{"compound": "CaPd2AsP3", "space_group": "Imm2", "system": "-1.2% biaxial strain in the (001) plane", "method": "HSE12", "cell volume per atom [A^3/atom]": 19.3}
{"compound": "hexagonal Sc-Hf compound ScHf5", "space_group": "P-62m", "method": "OFR2", "cell volume per atom [A^3/atom]": 22.0}